Calculated properties

We ran PBEsol on Nb_Si in B20 cobalt monosilicide (P213) (1-in-16 replacement) and found that its substitution energy E_sub is 1.84 eV.
We ran r2SCAN on Se_Si in chalcopyrite magnesium silicon arsenide (1-in-8 replacement) and found that its substitution energy E_sub is 2.26 eV.
When Pd substituting for Au (10-fold site) in Au2Cu2Sn (I4mm) (1 in 10) is calculated with PBEsol, the substitution energy E_sub is -0.31 eV.
We ran mBEEF on Br_B in AlB2-type zirconium boride (P6/mmm) (1-in-16 replacement) and found that its substitution energy E_sub is 8.95 eV.
We ran PET-OMat-S (machine-learned potential) on Co_Pd in L12 Cu3Pd (Pm-3m) (1-in-8 replacement) and found that its substitution energy E_sub is 1.23 eV.
We ran r2SCAN on Nb_Hf (next to 12 Al, 1 Hf and 3 Ti) in ordered Hf0.75Ti0.25Al2 (R3m) (1-in-12 replacement) and found that its substitution energy E_sub is 0.57 eV.
When Si_O (next to 1 Mg and 2 Mo) in wolframite-type magnesium molybdate (P2/c) (1-in-16 replacement) is calculated with r2SCAN (remark: doubtful: two programs disagree under PBEsol), the substitution energy E_sub is 4.15 eV.
We ran PET-OMat-S (machine-learned potential) on Zn_As in AsNi5 (C2/m) (1-in-6 replacement) and found that its substitution energy E_sub is 0.43 eV.
We ran MACE-MPA-0 (machine-learned potential) on Al_Sn in CuPdScSn (F-43m) (1-in-8 replacement) and found that its substitution energy E_sub is -0.36 eV.
When Pt_Rh in RhV7 (Im-3m) (1-in-4 replacement) is calculated with TM (remark: doubtful: it includes the strain energy of another functional's geometry), the substitution energy E_sub is -0.40 eV.
We ran r2SCAN+rVV10 on Ru_Ti (7-fold site) in Se4Ti5 (I4/m) (1-in-15 replacement) (remark: doubtful: it includes the strain energy of another functional's geometry) and found that its substitution energy E_sub is 1.57 eV.
When In_Zn (site 5 of 7) in ordered Cd0.125Zn0.875Te (P3m1) (1-in-21 replacement) is calculated with LDA (remark: doubtful: it includes the strain energy of another functional's geometry), the substitution energy E_sub is 1.19 eV.
We ran PBEsol on Pd_Ag (next to 10 Ag and 2 As) in Ag8As (I4/mmm) (1-in-24 replacement) and found that its substitution energy E_sub is -0.41 eV.
When Se_Mg in MgC2 (magnesium dicarbide) (P42/mnm) (1-in-16 replacement) is calculated with PBEsol, the substitution energy E_sub is 4.44 eV.
We ran LDA on Sb_As in Al3AsBP3 (Pmm2) (1-in-4 replacement) (remark: doubtful: it includes the strain energy of another functional's geometry) and found that its substitution energy E_sub is 1.25 eV.
We ran r2SCAN+SOC on Al_B in BMg2 (P-3m1) (1-in-18 replacement) (remark: doubtful: it includes the strain energy of another functional's geometry) and found that its substitution energy E_sub is 2.69 eV.